Li2AgAlN2(100) slab [#31], 8.0 Å thick layer by PBE (remark: doubtful: the cells may differ in a second way, such as a distortion that only some of them made, so their differences needn't come from the stated change) => mean nearest-neighbour (NN) spacing 1.944 Å, slab thickness between the outermost nuclei 8.445 Å, shortest interatomic distance d_min 1.827 Å
MgHfP2 [#166], Ge-on-P substitution, 1 of 14 replaced by PBE => DOS near EF (about ±0.4 eV) 0.228 states/eV per atom
MgPb2 [#187], Sb-on-Pb substitution (next to 6 Mg and 6 Pb), 1 of 16 replaced by PBEsol (remark: doubtful) => DOS near EF (about ±0.4 eV) 0.440 states/eV per atom
CaBe2Ge2(100) slab [#129], 3.9 Å thick layer by WC => specific surface energy 1.22 J/m2
HfZr2CN2(010) slab [#44], 6.9 Å thick layer by PBE => specific surface energy 1.49 J/m2
NbTe4 [P4/mcc], (110) surface, 9.4 Å film by PBE => E_vac − EF 4.11 eV
Al2O3 [#160], neutral Al monovacancy (5-fold site), supercell of 35 atoms by r²SCAN+D3(BJ) => net magnetic moment of the simulation cell (spin only) 3 Bohr magnetons, maximum local spin moment 0.520 Bohr magnetons
SnSi2N4 [#11], Sb-on-Si substitution (site 2 of 2), 1 of 8 replaced by r2SCAN => cell length a 8.034 Å, cell length b 3.145 Å, length of lattice vector c 8.214 Å, average bond length at the dopant site (4 nearest neighbors) 2.007 Å, relative change in volume per atom 4.380 %
MoS2, sheet by HSE06 => IP 6.43 eV
ordered TaAs0.5P0.5(010) slab [#44], 5.1 Å thick layer by PBE => specific surface energy 2.57 J/m2
CsCl-type CsH by PBE+D3(BJ) => calculated largest gap near EF 2.587 eV, calculated HOMO-LUMO energy gap ΔEHL 2.587 eV; vs experimental value: CsH (Fm-3m): band gap 4.4 eV (at zero pressure)
WPdSi [#189] by r2SCAN (remark: doubtful: it includes the strain energy of another functional's geometry) => formation energy per atom -0.14 eV per atom
rock-salt ScN(001) slab [#225], 4.5 Å thick layer by LDA (remark: doubtful: it includes the strain energy of another functional's geometry) => specific surface energy 1.50 J/m2
BeZnTa6Ga2 [#38] by PBE (remark: doubtful: it includes the strain energy of another functional's geometry) => formation energy per atom -0.15 eV per atom
InGa2Bi3 [I-4m2], (100) surface, 7.0 Å film by PBE => specific surface energy 0.30 J/m2
SnSe2(110) slab [#122], 8.2 Å thick layer by PBEsol => mean nearest-neighbour (NN) spacing 2.478 Å, slab thickness between the outermost nuclei 7.378 Å, shortest interatomic distance d_min 2.347 Å
W3S4Se2 [#8], nanosheet, layer number N = 1 by LDA (remark: doubtful) => CBM depth below vacuum 3.71 eV
Y3C2I [#164] by MACE-MPA-0 (machine-learned potential) => stiffness matrix element C44 27.69 GPa, Poisson's ratio (Hill) 0.273, speed of sound (longitudinal, polycrystalline) 4.994 km s⁻¹, aggregate shear-wave velocity VS 2.791 km s⁻¹, ΘD (elastic) 332.9 K
GaSb [P4/mmm], (110) surface, 11.6 Å film by PBEsol+D3(BJ) => DOS near EF (about ±0.2 eV) 0.455 states/eV per atom
Ru2Ni [#164], Ag-on-Ni substitution, 11.1% Ag substitution by PBEsol => DOS near EF (about ±0.4 eV) 1.281 states/eV per atom
In2Sb2S3Te3 [#8], nanosheet, 2 layers thick by PET-OMat-S+D3(BJ) (machine-learned potential) => cleavage energy Ecl 0.35 J/m2
ordered Mg0.5Zn0.5O [#156], neutral O monovacancy (next to 1 Mg and 3 Zn), supercell of 36 atoms by PBEsol => average displacement of first-nearest-neighbor atoms away from the defect site -0.130 Å, largest displacement magnitude among host-lattice atoms 0.232 Å
ordered KCl0.6Br0.4 [#12], neutral antisite Br on the Cl sublattice (site 2 of 2), pure-element reservoirs, 30-atom supercell by PBE (remark: doubtful) => E_form 0.31 eV
LaY4N5 [#166], Se-on-N substitution (site 2 of 3), 1 of 15 replaced by PBE => cell length a 3.564 Å, length of lattice vector c 43.83 Å, average bond length at the dopant site (6 nearest neighbors) 2.723 Å, relative change in volume per atom 3.722 %
CdZn2SeTe2 [#156] by PET-MAD-S 1.6 (machine-learned potential) => formation energy per atom -0.63 eV per atom
LiAsF6 [#148], Sb-on-As substitution, 1 of 4 replaced by HSE06@PBE => calculated largest gap near EF 7.914 eV, calculated HOMO-LUMO energy gap ΔEHL 7.914 eV
ordered Si0.25Ge0.75O2 [#5] by r2SCAN => calculated largest gap near EF 4.473 eV, calculated HOMO-LUMO energy gap ΔEHL 4.473 eV
W2Mo2S5Se3, I substituting for Se (site 2 of 3) in a sheet, 16.7% I by PBEsol (remark: doubtful: the cell may not be fully relaxed) => calculated largest gap near EF 1.336 eV, calculated HOMO-LUMO energy gap ΔEHL 0.000 eV
RhCuAl4 [I422] by vdW-DF2 => DOS near EF (about ±0.4 eV) 0.423 states/eV per atom
HfTe2 [#227], In-on-Hf substitution, 1 of 16 replaced by r²SCAN+rVV10 (remark: doubtful: it includes the strain energy of another functional's geometry) => substitutional energy 2.40 eV
NbP(110) slab [#109], 5.9 Å thick layer by PBEsol => E_vac − EF 3.87 eV
MgCd2ZnO4 [#38] by PBE+D3(BJ) => calculated band gap Eg 0.69 eV